First-principles data

Q: What does PBE give for tetragonal Li<sub>2</sub>MnCoP<sub>2</sub> in P-4m2 (+0.5% biaxial strain parallel to (001))?
A: The cell parameter a is 3.723 Å, the lattice parameter c is 5.864 Å, the density is 3.875 g cm⁻³, the mean nearest-neighbour (NN) spacing is 2.355 Å, the shortest bond length from Li to its first coordination sphere is 2.612 Å and the longest Li bond length in the first coordination shell is 2.756 Å.

Task: estimate the PBEsol result for tetragonal Cd<sub>4</sub>ZnSe<sub>5</sub> in I-4m2 (uniaxial [001] strain of +0.8%).
Answer: direction-averaged hole mass m<sub>h</sub> (harmonic mean) 0.144 m_0, energy relative to the unstrained structure 0.127 meV/atom and uniaxial stress (tension positive) 0.235 GPa

Q: What does PBE0@PBE give for 3C-SiC in F-43m?
A: The calculated direct gap E<sub>g</sub>,dir is 6.385 eV.
Experimentally, it has a smallest direct gap of 6.0 eV (cubic, 300 K).

Q: What does PBEsol give for orthorhombic Ge<sub>3</sub>SiO<sub>8</sub> in Immm?
A: The heat of formation is -1.89 eV atom⁻¹.

Q: What does PBEsol give for rhombohedral Sb<sub>2</sub>B<sub>3</sub>N<sub>5</sub> in R3m (pressurized to 5 GPa)?
A: The cell parameter a is 2.816 Å, the lattice parameter c is 40.16 Å, the density is 6.248 g cm⁻³, the mean nearest-neighbour (NN) spacing is 1.717 Å, the shortest bond length from Sb to its first coordination sphere is 2.100 Å and the longest Sb bond length in the first coordination shell is 2.295 Å.

Task: estimate the MACE-MPA-0 (machine-learned potential) result for trigonal Ga<sub>2</sub>NP in P3m1.
Answer: V/N 16.1 Å^3/atom

Task: estimate the GLLB-SC result for a 2D form of Bi<sub>2</sub>Te<sub>3</sub>.
Answer: calculated band-gap energy 1.93 eV

Task: estimate the PBE result for Sc3Ga2AlN6 in Cm (-0.8% biaxial strain in the (100) plane) (remark: without LO-TO splitting).
Answer: highest phonon wavenumber at q = 0 (without LO–TO splitting) 733 cm-1

Q: What does PBEsol0 give for hexagonal WMoSe<sub>2</sub>Te<sub>2</sub> in P-6m2?
A: The calculated band-gap energy is 1.79 eV.

Task: estimate the PBE result for cubic Sr in Im-3m (+1.6% biaxial strain parallel to (001)).
Answer: density of electronic states g(E) within roughly 0.2 eV on either side of the Fermi level 1.164 states/eV per atom

Task: estimate the PBE+D3(BJ) result for tetragonal LiAgSe in P4/nmm (-2% biaxial strain parallel to (001)).
Answer: calculated band-gap energy 0.45 eV

Task: estimate the PBE+D3(BJ) result for trigonal Sn<sub>3</sub>S<sub>5</sub>Se in P3m1 (+1.5% biaxial strain parallel to (0001)).
Answer: perpendicular strain ε<sub>⊥</sub> along the (0001) normal -1.473 %